Simulation summary

trigonal SnGe2SeTe2 in P3m1, trigonal, neutral Te_i, 24-atom cell
functional: GGA-PBEsol
max. displacement of host atoms: 2.057 Å

monoclinic Ga5AlPN2As3 in Pm, monoclinic
functional: SCAN
remark: doubtful: it includes the strain energy of another functional's geometry
formation energy from the elements: -0.25 eV per atom